At the PBEsol level, a neutral Zn vacancy in Mg2ZnO3 in P-3m1 (24-atom cell) shows a net spin moment of the cell of 2 μB and a largest spin moment on one atom of 0.218 μB.
According to SevenNet-0 (machine-learned potential), a neutral vacant hafnium site in CHfN₂Nb₂ in P3̄m1 (24-atom cell, from the pure elements) has a defect formation energy of 2.78 eV.
According to HSE06@PBE, a sheet of In2ClBr in Amm2 (3 layers) (remark: doubtful) has an electron affinity of 3.01 eV.
At the BLYP level, the (101̄1) surface plane of tistarite (O₃Ti₂) (8.3 Å film) (remark: doubtful: it includes the strain energy of another functional's geometry) shows a surface energy of 1.46 J/m2.
At the LDA level, a neutral vacant mercury site (site 2 of 3) in GeHg₄Se₈Ti in C2 (28-atom cell, from the pure elements) (remark: doubtful: it includes the strain energy of another functional's geometry) shows a defect formation energy of 2.00 eV.
According to PBEsol, Pb₃S₂Se₃Sn₂ in Cm has a lattice constant a of 7.288 Å, a lattice constant b of 4.219 Å and a lattice constant c of 17.39 Å.
According to PBEsol, neutral lead on the titanium site in tetragonal O₃PbTi in P4mm (under +2% of biaxial strain in the (001) plane, 40-atom cell, from the pure elements) has a defect formation energy of 7.52 eV.
At the PBEsol level, the (100) surface of NiAgIn4 in I422 (10.2 Å film) (remark: doubtful: it includes the strain energy of another functional's geometry) shows a surface energy of 0.68 J/m2.
At the HSE06 level, the (101̄0) surface plane of InN (6.1 Å film) shows a calculated smallest direct gap of 1.364 eV. As measured, bulk InN (P63mc) has a band gap of 0.7 eV (approximate).
According to LDA, Al₄CuRh in I422 (remark: doubtful: it includes the strain energy of another functional's geometry) has an energy of formation of -0.45 eV/atom.
According to PBEsol, the (110) surface of Mg2CdO3 in I4/mmm (8.9 Å film) has a calculated band gap of 1.44 eV.
At the RPBE level, neutral silicon on the nickel site in CoNiSi₄ in P4/mmm (24-atom cell) shows a density of states within about 0.4 eV of the Fermi level of 0.245 states/eV per atom.
At the PBE level, Al₂GaLi₃O₆ in C2/m shows a density of 3.881 g/cm³, a mean distance to the nearest neighbour of 1.983 Å, a lattice constant a of 4.967 Å, a lattice constant b of 8.602 Å, a lattice constant c of 5.094 Å and a β of the conventional cell of 109.0 °.
At the PBE level, the (112̄0) surface plane of CuS₂Sc in P3m1 (9.3 Å film) shows an electron affinity of 3.82 eV.
According to vdW-DF, Ba2TiNbO6 in P4/mmm has a density of states within about 0.4 eV of the Fermi level of 0.231 states/eV per atom.
According to MACE-MPA-0 (machine-learned potential), the (100) surface plane of NbO₄V in Imm2 (4.0 Å film) has a surface energy of 0.46 J/m2.